We ran r2SCAN meta-GGA on the (101) facet of Ag7Cu3 in P4/mmm (8.4 Å thick layer) and found that its density of states N(E) averaged over approximately EF ± 0.2 eV is 0.310 states/eV per atom.